First-principles data

DFT-r2SCAN gives tetragonal SnCuAg2 (No. 123) a lattice constant a of 4.032 Å and a unit-cell parameter c of 4.268 Å.